Relaxed structures from a DFT study of Ti substituting for Si at the coincidence interface of C54 TiSi2(001) with N-terminated TiN(111)

They can include metastable forms and reference structures, such as a clean host or a free molecule. Learned potentials proposed many of the starting structures, and made any amorphous part.

A periodic cell (N76Si80Ti97), relaxed in r2SCAN with the first 59 atoms held:
253
Lattice="11.873 4.1324 0 2.3153 12.3972 0 0.3063 0.0938 21.0042" pbc="T T T"
Ti 1.578 0.713 17.341
Ti 7.681 5.336 17.333
Ti 9.275 7.725 17.336
Ti 6.421 7.929 17.324
Ti 3.5 8.15 17.324
Ti 5.175 10.5 17.3
Ti 6.746 12.921 17.267
Ti 6.043 2.951 17.36
Ti 3.167 3.127 17.389
Ti 10.599 5.1 17.385
Ti 4.798 5.538 17.368
Ti 1.856 5.755 17.435
Ti 12.162 7.48 17.368
Ti 10.864 10.109 17.398
Ti 7.993 10.312 17.367
Ti 2.295 10.737 17.427
Ti 12.488 12.507 17.434
Ti 9.603 12.75 17.401
Ti 11.27 15.127 17.386
N 4.554 2.164 18.408
N 10.671 6.753 18.432
N 7.794 7.007 18.414
N 2.052 7.411 18.446
N 1.678 2.338 18.463
N 6.182 4.607 18.523
N 6.521 9.55 18.486
N 5.36 12.186 18.52
N 9.073 4.479 18.644
N 9.327 9.389 18.632
N 3.772 9.729 18.599
N 10.901 11.841 18.568
N 8.017 12.063 18.587
N 9.78 14.42 18.577
N 14.333 16.489 18.624
N 12.162 9.112 18.674
N 12.675 14.261 18.685
N 3.288 4.793 19.037
N 4.884 7.175 19.005
Ti 4.228 11.303 19.947
Si 6.691 12.444 19.869
Si 4.202 8.616 19.964
Ti 9.151 11.1 19.983
Si 9.044 5.598 20.117
Ti 6.818 7.095 20.14
Ti 11.35 15.359 20.13
Si 1.913 1.937 20.195
Ti 4.386 2.995 20.168
Si 6.701 4.378 20.225
Si 4.327 5.831 20.167
Ti 11.506 7.205 20.189
Si 9.211 8.439 20.199
Si 6.61 9.917 20.213
Si 9.079 14.273 20.209
Si 11.72 4.642 20.271
Ti 1.909 7.104 20.342
Si 11.635 9.757 20.302
Si 11.436 12.152 20.262
Si 13.279 13.705 20.264
Si 2.072 4.324 20.4
Ti 2.79 9.049 1.199
Ti 7.585 9.047 1.244
Si 7.556 11.807 1.208
Ti 5.239 13.243 1.165
Ti 9.975 4.934 1.286
Ti 5.227 4.978 1.308
Si 5.19 7.695 1.305
Si 9.972 10.423 1.34
Si 5.203 10.558 1.262
Si 2.756 11.765 1.27
Ti 9.937 13.189 1.272
Si 12.342 14.666 1.335
Si 5.273 2.241 1.399
Si 0.555 2.258 1.412
Si 7.548 3.536 1.37
Si 2.882 3.578 1.403
Si 2.924 6.312 1.367
Si 7.681 6.347 1.371
Si 9.939 7.635 1.384
Ti 12.393 9.075 1.462
Si 12.28 11.75 1.504
Si 7.662 10.472 3.335
Si 5.15 11.859 3.342
Ti 0.496 0.791 3.439
Si 2.904 2.187 3.444
Si 2.815 7.685 3.447
Ti 5.231 9.105 3.394
Si 2.883 10.468 3.411
Si 5.179 3.545 3.508
Si 9.915 3.55 3.484
Ti 7.596 4.939 3.515
Ti 2.851 4.954 3.527
Si 10.012 6.33 3.483
Si 5.269 6.38 3.481
Si 7.59 7.663 3.466
Ti 10.006 9.051 3.487
Si 9.968 11.785 3.486
Ti 7.565 13.19 3.453
Ti 12.318 13.24 3.484
Si 9.957 14.607 3.493
Si 12.313 7.655 3.551
Si 12.404 10.491 3.576
Ti 6.431 11.173 5.41
Si 6.466 8.448 5.543
Si 1.821 8.594 5.523
Si 4.03 9.796 5.531
Si 8.784 9.801 5.545
Si 4.084 12.531 5.515
Si 3.972 1.458 5.615
Ti 1.645 2.816 5.643
Si 8.82 4.244 5.639
Si 11.132 5.467 5.556
Si 6.333 5.583 5.638
Si 8.809 12.528 5.605
Si 11.107 13.874 5.649
Ti 13.522 15.266 5.61
Ti 6.377 2.874 5.714
Si 4.039 4.278 5.687
Si 1.563 5.463 5.653
Ti 8.824 6.99 5.675
Ti 4.035 7.074 5.671
Si 11.2 8.488 5.659
Ti 11.191 11.104 5.732
Si 1.774 7.224 7.442
Si 11.113 6.857 7.495
Si 8.386 8.563 7.618
Si 6.375 9.913 7.593
Si 11.263 4.167 7.734
Ti 6.362 7.042 7.717
Ti 4.046 11.235 7.652
Si 6.487 12.328 7.665
Si 4.619 3.02 7.802
Si 8.77 5.524 7.834
Si 3.786 5.76 7.797
Ti 8.754 11.063 7.754
Si 11.007 12.635 7.766
Si 8.749 13.747 7.841
Ti 11.12 15.26 7.829
Si 2.326 1.496 7.937
Si 1.749 3.995 7.877
Si 6.629 4.435 7.901
Si 4.368 8.637 7.864
Si 13.454 14.025 7.87
Si 11.483 10.339 8.309
Si 9.864 8.965 9.434
Si 8.089 6.976 9.551
Si 3.283 9.784 9.567
Ti 1.883 5.799 9.824
Ti 12.099 7.58 9.945
Si 5.766 8.197 9.87
Si 3.915 12.316 9.932
Ti 12.561 12.545 9.896
Ti 6.099 2.913 10.019
Ti 3.169 3.065 9.971
Ti 10.485 5.1 9.955
Ti 4.977 5.536 9.995
Ti 9.683 12.675 10.002
Si 7.924 10.482 10.132
Si 11.332 15.14 10.28
N 6.558 9.513 10.852
N 12.026 4.205 11.018
N 3.339 4.836 11.017
N 9.264 9.458 11.05
N 4.577 2.216 11.123
N 10.694 6.728 11.125
N 4.994 7.231 11.128
N 2.005 7.425 11.086
N 12.318 9.155 11.126
N 1.668 2.477 11.151
N 9.119 4.284 11.207
N 6.222 4.569 11.172
N 11.028 11.832 11.177
N 8.132 11.916 11.154
N 5.145 12.213 11.177
N 12.549 14.196 11.207
N 9.837 14.396 11.164
N 7.847 6.965 11.25
N 3.607 9.797 11.268
Ti 3.074 1.508 12.311
Ti 12.133 5.868 12.348
Ti 9.256 6.025 12.341
Ti 3.356 6.512 12.264
Ti 10.812 8.418 12.321
Ti 2.098 9.041 12.341
Ti 12.34 10.809 12.298
Ti 6.549 11.336 12.309
Ti 8.203 13.643 12.325
Ti 7.532 3.68 12.416
Ti 4.663 3.916 12.402
Ti 1.864 4.141 12.355
Ti 6.337 6.208 12.397
Ti 7.903 8.622 12.393
Ti 4.99 8.868 12.4
Ti 9.571 11.044 12.395
Ti 3.713 11.476 12.429
Ti 11.101 13.424 12.486
Ti 12.834 15.803 12.461
N 1.565 0.768 13.633
N 6.055 2.924 13.621
N 3.169 3.157 13.627
N 10.601 5.102 13.619
N 7.711 5.31 13.641
N 4.782 5.553 13.616
N 1.909 5.78 13.615
N 12.183 7.528 13.595
N 9.303 7.709 13.601
N 6.404 7.92 13.604
N 3.51 8.133 13.601
N 10.902 10.09 13.635
N 8.004 10.315 13.572
N 5.136 10.532 13.598
N 12.506 12.479 13.646
N 9.612 12.709 13.644
N 6.733 12.935 13.595
N 2.261 10.715 13.663
N 11.278 15.11 13.676
Ti 4.555 2.221 14.841
Ti 7.778 6.979 14.841
Ti 4.918 7.188 14.84
Ti 6.519 9.589 14.85
Ti 8.14 11.956 14.827
Ti 5.239 12.188 14.831
Ti 1.669 2.44 14.877
Ti 11.928 4.156 14.918
Ti 9.077 4.372 14.886
Ti 6.176 4.587 14.923
Ti 3.304 4.825 14.895
Ti 10.665 6.763 14.864
Ti 2.032 7.401 14.914
Ti 12.278 9.171 14.871
Ti 9.4 9.387 14.863
Ti 3.634 9.822 14.864
Ti 11.02 11.765 14.931
Ti 12.659 14.159 14.916
Ti 9.768 14.384 14.893
N 3.054 1.491 16.074
N 7.573 3.646 16.126
N 4.663 3.877 16.127
N 1.794 4.103 16.132
N 12.065 5.823 16.114
N 9.185 6.045 16.121
N 6.274 6.251 16.114
N 3.403 6.468 16.146
N 10.787 8.455 16.109
N 7.892 8.652 16.079
N 5.022 8.844 16.073
N 9.498 11.056 16.145
N 6.64 11.251 16.051
N 3.769 11.461 16.127
N 8.256 13.668 16.08
N 2.135 9.073 16.153
N 12.397 10.826 16.168
N 11.131 13.447 16.157
N 12.772 15.819 16.157

A periodic cell (N76Si79Ti98), relaxed in r2SCAN with the first 59 atoms held:
253
Lattice="11.873 4.1324 0 2.3153 12.3972 0 0.3063 0.0938 21.0042" pbc="T T T"
Ti 1.578 0.713 17.341
Ti 7.681 5.336 17.333
Ti 9.275 7.725 17.336
Ti 6.421 7.929 17.324
Ti 3.5 8.15 17.324
Ti 5.175 10.5 17.3
Ti 6.746 12.921 17.267
Ti 6.043 2.951 17.36
Ti 3.167 3.127 17.389
Ti 10.599 5.1 17.385
Ti 4.798 5.538 17.368
Ti 1.856 5.755 17.435
Ti 12.162 7.48 17.368
Ti 10.864 10.109 17.398
Ti 7.993 10.312 17.367
Ti 2.295 10.737 17.427
Ti 12.488 12.507 17.434
Ti 9.603 12.75 17.401
Ti 11.27 15.127 17.386
N 4.554 2.164 18.408
N 10.671 6.753 18.432
N 7.794 7.007 18.414
N 2.052 7.411 18.446
N 1.678 2.338 18.463
N 6.182 4.607 18.523
N 6.521 9.55 18.486
N 5.36 12.186 18.52
N 9.073 4.479 18.644
N 9.327 9.389 18.632
N 3.772 9.729 18.599
N 10.901 11.841 18.568
N 8.017 12.063 18.587
N 9.78 14.42 18.577
N 14.333 16.489 18.624
N 12.162 9.112 18.674
N 12.675 14.261 18.685
N 3.288 4.793 19.037
N 4.884 7.175 19.005
Ti 4.228 11.303 19.947
Si 6.691 12.444 19.869
Si 4.202 8.616 19.964
Ti 9.151 11.1 19.983
Si 9.044 5.598 20.117
Ti 6.818 7.095 20.14
Ti 11.35 15.359 20.13
Si 1.913 1.937 20.195
Ti 4.386 2.995 20.168
Si 6.701 4.378 20.225
Si 4.327 5.831 20.167
Ti 11.506 7.205 20.189
Si 9.211 8.439 20.199
Si 6.61 9.917 20.213
Si 9.079 14.273 20.209
Si 11.72 4.642 20.271
Ti 1.909 7.104 20.342
Si 11.635 9.757 20.302
Si 11.436 12.152 20.262
Si 13.279 13.705 20.264
Si 2.072 4.324 20.4
Ti 2.79 9.054 1.204
Si 7.552 11.81 1.234
Ti 5.237 13.236 1.183
Ti 9.972 4.932 1.286
Ti 5.226 4.979 1.304
Si 5.192 7.7 1.317
Ti 7.587 9.054 1.259
Si 9.975 10.426 1.346
Si 5.21 10.558 1.279
Si 2.755 11.766 1.274
Ti 9.932 13.185 1.28
Si 12.342 14.662 1.342
Si 5.27 2.234 1.412
Si 0.551 2.254 1.41
Si 7.545 3.527 1.371
Si 2.889 3.586 1.393
Si 2.928 6.326 1.362
Si 7.678 6.343 1.37
Si 9.937 7.633 1.384
Ti 12.394 9.082 1.452
Si 12.275 11.762 1.505
Ti 0.5 0.791 3.445
Si 2.882 2.199 3.426
Ti 5.225 9.11 3.426
Si 2.882 10.479 3.415
Si 7.634 10.473 3.385
Si 5.173 11.841 3.384
Si 5.169 3.56 3.509
Si 9.911 3.551 3.494
Ti 7.596 4.929 3.511
Ti 2.844 4.966 3.504
Si 9.995 6.326 3.49
Si 5.256 6.373 3.476
Si 2.808 7.686 3.456
Si 7.606 7.657 3.477
Si 12.289 7.666 3.525
Ti 9.992 9.05 3.487
Si 9.968 11.781 3.493
Ti 7.555 13.199 3.5
Ti 12.325 13.24 3.506
Si 9.961 14.604 3.501
Si 12.408 10.498 3.569
Si 11.118 5.476 5.549
Si 6.419 8.322 5.51
Si 8.82 9.832 5.521
Ti 6.446 11.145 5.523
Si 4.097 12.54 5.514
Si 3.954 1.63 5.588
Ti 1.617 2.839 5.59
Si 1.549 5.451 5.631
Si 6.317 5.543 5.612
Si 1.847 8.601 5.56
Si 4.004 9.818 5.564
Si 8.803 12.51 5.638
Ti 13.526 15.275 5.622
Ti 6.375 2.857 5.711
Si 8.82 4.249 5.654
Si 3.987 4.276 5.687
Ti 8.822 6.995 5.693
Ti 4.033 7.082 5.668
Si 11.185 8.477 5.672
Ti 11.206 11.095 5.734
Si 11.109 13.862 5.672
Si 1.672 7.197 7.443
Si 7.8 8.855 7.431
Si 11.11 6.862 7.497
Si 2.561 1.494 7.736
Si 11.248 4.205 7.736
Ti 6.308 6.931 7.715
Ti 4.033 11.324 7.673
Si 4.669 2.863 7.788
Si 3.723 5.8 7.797
Si 4.751 8.892 7.796
Ti 8.881 11.021 7.774
Si 11.091 12.586 7.789
Si 8.788 13.665 7.832
Ti 11.104 15.25 7.846
Si 1.736 3.881 7.868
Si 6.621 4.389 7.89
Si 8.73 5.551 7.856
Si 13.448 14.064 7.886
Si 6.412 10.936 8.06
Si 11.45 10.147 8.273
Si 9.701 8.916 9.392
Si 8.145 7.073 9.53
Si 3.331 9.705 9.517
Ti 6.655 12.936 9.749
Ti 1.867 5.808 9.83
Ti 3.149 3.135 9.93
Si 5.825 8.155 9.862
Si 3.784 12.225 9.925
Ti 12.576 12.564 9.917
Ti 6.141 2.919 9.995
Ti 10.47 5.105 9.951
Ti 4.97 5.538 9.994
Ti 12.09 7.598 9.952
Ti 9.726 12.684 9.98
Si 7.948 10.427 10.109
Si 11.341 15.138 10.287
N 6.599 9.47 10.852
N 3.333 4.854 11.029
N 4.568 2.175 11.061
N 1.656 2.49 11.108
N 11.995 4.193 11.054
N 10.688 6.741 11.114
N 4.997 7.223 11.121
N 2.013 7.425 11.096
N 12.31 9.17 11.132
N 9.294 9.453 11.099
N 8.086 11.93 11.066
N 5.158 12.245 11.076
N 9.123 4.282 11.216
N 6.222 4.564 11.167
N 7.846 6.955 11.244
N 3.627 9.794 11.235
N 11.044 11.832 11.184
N 12.567 14.201 11.21
N 9.852 14.399 11.169
Ti 3.048 1.524 12.305
Ti 12.131 5.871 12.344
Ti 9.254 6.028 12.333
Ti 3.364 6.508 12.267
Ti 10.803 8.434 12.311
Ti 2.122 9.054 12.338
Ti 12.344 10.819 12.307
Ti 6.567 11.293 12.343
Ti 8.22 13.638 12.336
Ti 7.539 3.684 12.421
Ti 4.654 3.865 12.355
Ti 1.855 4.148 12.352
Ti 6.343 6.197 12.389
Ti 7.912 8.61 12.404
Ti 5.001 8.856 12.389
Ti 9.559 11.061 12.377
Ti 3.75 11.479 12.417
Ti 11.118 13.43 12.495
Ti 12.848 15.809 12.463
N 1.572 0.77 13.623
N 6.052 2.921 13.614
N 3.165 3.159 13.624
N 10.604 5.106 13.619
N 7.712 5.307 13.642
N 4.782 5.532 13.601
N 1.91 5.779 13.612
N 12.181 7.531 13.591
N 9.307 7.706 13.605
N 6.406 7.91 13.604
N 3.517 8.131 13.599
N 10.893 10.101 13.626
N 8.005 10.319 13.573
N 5.142 10.524 13.601
N 12.515 12.482 13.648
N 9.611 12.717 13.64
N 6.733 12.936 13.582
N 2.279 10.72 13.655
N 11.287 15.111 13.677
Ti 4.555 2.224 14.844
Ti 7.775 6.968 14.84
Ti 4.92 7.19 14.845
Ti 8.138 11.961 14.829
Ti 5.246 12.194 14.827
Ti 1.668 2.438 14.874
Ti 11.94 4.157 14.911
Ti 9.08 4.37 14.883
Ti 6.175 4.584 14.921
Ti 3.302 4.822 14.892
Ti 10.667 6.767 14.864
Ti 2.031 7.4 14.909
Ti 12.28 9.171 14.879
Ti 9.392 9.389 14.863
Ti 6.516 9.586 14.85
Ti 3.647 9.822 14.858
Ti 11.012 11.772 14.925
Ti 12.663 14.158 14.92
Ti 9.77 14.385 14.892
N 6.641 11.25 16.05
N 3.055 1.49 16.074
N 7.575 3.646 16.125
N 4.663 3.878 16.128
N 1.792 4.102 16.129
N 12.065 5.823 16.113
N 9.188 6.044 16.122
N 6.272 6.248 16.113
N 3.402 6.466 16.144
N 10.784 8.459 16.108
N 7.89 8.649 16.079
N 5.024 8.841 16.075
N 2.142 9.075 16.149
N 9.498 11.056 16.146
N 3.772 11.46 16.126
N 8.255 13.668 16.08
N 12.395 10.83 16.166
N 11.135 13.449 16.156
N 12.778 15.821 16.155

A periodic cell (N76Si80Ti97), relaxed in r2SCAN with the first 59 atoms held:
253
Lattice="11.873 4.1324 0 2.3153 12.3972 0 0.3063 0.0938 21.0042" pbc="T T T"
Ti 1.578 0.713 17.341
Ti 7.681 5.336 17.333
Ti 9.275 7.725 17.336
Ti 6.421 7.929 17.324
Ti 3.5 8.15 17.324
Ti 5.175 10.5 17.3
Ti 6.746 12.921 17.267
Ti 6.043 2.951 17.36
Ti 3.167 3.127 17.389
Ti 10.599 5.1 17.385
Ti 4.798 5.538 17.368
Ti 1.856 5.755 17.435
Ti 12.162 7.48 17.368
Ti 10.864 10.109 17.398
Ti 7.993 10.312 17.367
Ti 2.295 10.737 17.427
Ti 12.488 12.507 17.434
Ti 9.603 12.75 17.401
Ti 11.27 15.127 17.386
N 4.554 2.164 18.408
N 10.671 6.753 18.432
N 7.794 7.007 18.414
N 2.052 7.411 18.446
N 1.678 2.338 18.463
N 6.182 4.607 18.523
N 6.521 9.55 18.486
N 5.36 12.186 18.52
N 9.073 4.479 18.644
N 9.327 9.389 18.632
N 3.772 9.729 18.599
N 10.901 11.841 18.568
N 8.017 12.063 18.587
N 9.78 14.42 18.577
N 14.333 16.489 18.624
N 12.162 9.112 18.674
N 12.675 14.261 18.685
N 3.288 4.793 19.037
N 4.884 7.175 19.005
Ti 4.228 11.303 19.947
Si 6.691 12.444 19.869
Si 4.202 8.616 19.964
Ti 9.151 11.1 19.983
Si 9.044 5.598 20.117
Ti 6.818 7.095 20.14
Ti 11.35 15.359 20.13
Si 1.913 1.937 20.195
Ti 4.386 2.995 20.168
Si 6.701 4.378 20.225
Si 4.327 5.831 20.167
Ti 11.506 7.205 20.189
Si 9.211 8.439 20.199
Si 6.61 9.917 20.213
Si 9.079 14.273 20.209
Si 11.72 4.642 20.271
Ti 1.909 7.104 20.342
Si 11.635 9.757 20.302
Si 11.436 12.152 20.262
Si 13.279 13.705 20.264
Si 2.072 4.324 20.4
Ti 2.788 9.045 1.196
Si 7.552 11.802 1.236
Ti 5.237 13.231 1.181
Ti 9.975 4.926 1.289
Ti 5.225 4.965 1.304
Si 5.193 7.689 1.294
Ti 7.585 9.049 1.254
Si 9.971 10.417 1.346
Si 5.209 10.559 1.269
Si 2.76 11.761 1.264
Ti 9.933 13.178 1.276
Si 12.34 14.653 1.342
Si 5.269 2.226 1.411
Si 0.553 2.252 1.409
Si 7.544 3.519 1.369
Si 2.881 3.568 1.402
Si 2.921 6.302 1.361
Si 7.682 6.331 1.357
Si 9.939 7.627 1.389
Ti 12.39 9.069 1.459
Si 12.275 11.746 1.503
Ti 0.501 0.781 3.426
Si 2.905 2.178 3.45
Si 7.618 7.637 3.444
Si 2.816 7.672 3.428
Ti 5.229 9.091 3.381
Si 2.881 10.474 3.394
Si 7.633 10.468 3.392
Si 5.183 11.825 3.38
Si 5.172 3.543 3.516
Si 9.919 3.539 3.491
Ti 2.855 4.949 3.519
Ti 7.605 4.922 3.506
Si 10.013 6.316 3.497
Si 5.274 6.366 3.457
Si 12.305 7.646 3.545
Ti 9.999 9.043 3.491
Si 9.968 11.77 3.488
Ti 7.567 13.184 3.497
Ti 12.332 13.225 3.502
Si 9.965 14.591 3.493
Si 12.412 10.481 3.573
Si 6.481 8.369 5.482
Si 4.006 9.788 5.502
Si 4.086 12.522 5.479
Si 3.958 1.5 5.637
Ti 1.634 2.792 5.626
Si 8.828 4.236 5.647
Si 1.548 5.417 5.65
Si 11.147 5.441 5.563
Si 6.328 5.547 5.6
Ti 4.048 7.055 5.609
Si 1.858 8.573 5.551
Si 8.777 9.761 5.551
Ti 6.423 11.113 5.56
Si 8.823 12.496 5.615
Ti 13.526 15.242 5.624
Ti 6.389 2.846 5.697
Si 3.993 4.288 5.721
Ti 8.811 6.986 5.692
Si 11.182 8.455 5.667
Ti 11.202 11.072 5.729
Si 11.119 13.858 5.66
Si 1.69 7.181 7.427
Si 5.441 9.312 7.445
Si 11.144 6.842 7.489
Si 8.083 8.691 7.59
Ti 3.996 11.288 7.61
Si 4.644 2.926 7.736
Ti 6.306 6.973 7.697
Ti 8.925 11.005 7.728
Si 11.226 4.124 7.765
Si 8.75 5.525 7.847
Si 3.776 5.928 7.799
Si 11.096 12.598 7.766
Si 8.821 13.709 7.809
Ti 11.142 15.23 7.838
Si 2.531 1.438 7.862
Si 1.761 3.914 7.87
Si 6.633 4.394 7.869
Si 13.557 13.962 7.897
Si 6.474 11.746 8.073
Si 11.466 10.225 8.326
Si 9.784 8.869 9.398
Si 8.087 7.021 9.532
Si 3.69 9.696 9.512
Ti 1.886 5.811 9.828
Si 5.551 8.266 9.794
Ti 3.145 3.12 9.916
Ti 10.464 5.125 9.947
Ti 12.095 7.607 9.947
Si 3.778 12.279 9.862
Ti 12.546 12.549 9.931
Ti 9.747 12.714 9.941
Ti 6.15 2.943 9.968
Ti 4.981 5.575 9.988
Si 7.911 10.404 10.059
Si 6.612 12.897 10.127
Si 11.35 15.139 10.279
N 6.551 9.494 10.835
N 4.576 2.07 11.015
N 12.018 4.214 11.034
N 3.339 4.848 11.016
N 9.248 9.486 11.03
N 7.969 11.973 10.989
N 5.193 12.306 11.048
N 1.665 2.498 11.134
N 10.687 6.751 11.117
N 2.013 7.438 11.084
N 12.314 9.178 11.132
N 9.123 4.286 11.208
N 6.214 4.563 11.16
N 7.836 6.955 11.24
N 4.985 7.217 11.16
N 11.032 11.836 11.163
N 12.573 14.204 11.2
N 9.845 14.404 11.159
N 3.606 9.853 11.269
Ti 1.853 4.158 12.343
Ti 12.124 5.889 12.34
Ti 9.252 6.036 12.331
Ti 3.361 6.51 12.267
Ti 10.796 8.441 12.31
Ti 2.125 9.066 12.318
Ti 12.335 10.823 12.308
Ti 3.023 1.557 12.387
Ti 7.538 3.683 12.405
Ti 4.65 3.881 12.363
Ti 6.332 6.201 12.386
Ti 7.883 8.617 12.364
Ti 5.008 8.857 12.403
Ti 9.558 11.071 12.363
Ti 6.563 11.242 12.42
Ti 3.736 11.499 12.414
Ti 8.257 13.66 12.402
Ti 11.113 13.435 12.484
Ti 12.849 15.818 12.456
N 1.564 0.778 13.632
N 6.052 2.932 13.619
N 3.166 3.178 13.637
N 10.6 5.112 13.616
N 7.711 5.309 13.637
N 4.779 5.536 13.604
N 1.905 5.787 13.614
N 12.173 7.544 13.589
N 9.298 7.715 13.593
N 6.404 7.909 13.605
N 3.511 8.134 13.6
N 10.885 10.111 13.615
N 8.005 10.32 13.562
N 5.122 10.526 13.619
N 12.516 12.491 13.641
N 9.619 12.712 13.648
N 6.734 12.936 13.6
N 2.276 10.727 13.655
N 11.287 15.117 13.672
Ti 7.777 6.976 14.837
Ti 4.916 7.189 14.846
Ti 9.381 9.399 14.843
Ti 6.519 9.588 14.848
Ti 8.134 11.966 14.831
Ti 5.248 12.197 14.84
Ti 4.555 2.224 14.855
Ti 1.666 2.444 14.871
Ti 11.941 4.167 14.908
Ti 9.08 4.375 14.885
Ti 6.175 4.58 14.915
Ti 3.298 4.818 14.884
Ti 10.663 6.77 14.864
Ti 2.028 7.405 14.914
Ti 12.273 9.179 14.875
Ti 3.648 9.828 14.851
Ti 11.005 11.779 14.915
Ti 12.659 14.162 14.921
Ti 9.767 14.385 14.88
N 3.051 1.494 16.078
N 7.575 3.646 16.124
N 4.662 3.881 16.128
N 1.786 4.108 16.13
N 12.063 5.829 16.115
N 9.185 6.047 16.119
N 6.273 6.247 16.11
N 3.401 6.465 16.142
N 10.778 8.464 16.103
N 7.89 8.651 16.08
N 5.022 8.841 16.073
N 2.142 9.078 16.148
N 9.497 11.055 16.144
N 6.641 11.249 16.053
N 3.77 11.462 16.128
N 8.257 13.669 16.082
N 12.39 10.834 16.163
N 11.134 13.451 16.154
N 12.78 15.823 16.153
